compound, system, functional, remark, "electron-impact ionization rate constant (Maxwellian EEDF, Te = 2 eV) [m³/s]", "electron-impact ionization rate constant (Maxwellian EEDF, Te = 3 eV) [m³/s]", "electron-impact ionization rate constant (Maxwellian EEDF, Te = 5 eV) [m³/s]", "electron-impact ionization rate constant (Maxwellian EEDF, Te = 10 eV) [m³/s]"
gaseous Nb(OEt)5, name: pentaethoxoniobium, binary-encounter-Bethe (BEB) theory on G0W0 levels//ωB97X-D3(BJ), not checked against measurements, 8.8e-16, 7.7e-15, 5.3e-14, 2.9e-13